Calculated properties

## rhombohedral Bi2Te3 in R-3m, Pt interstitial
DFT-HSE06 results
remark: this charge state isn't settled
minimum Pt–Te interatomic distance in charge state +4: 2.74 Å
minimum Pt–Te interatomic distance in charge state +3: 2.75 Å
minimum Pt–Te interatomic distance in charge state 0: 2.56 Å

## Bi3SbTe6 in R-3m, interstitial Pt, an ordered alloy
DFT-HSE06 results
remark: this charge state isn't settled
minimum Pt–Te interatomic distance in charge state +3: 2.74 Å
minimum Pt–Te interatomic distance in charge state +1: 2.78 Å
minimum Pt–Sb interatomic distance in charge state 0: 2.56 Å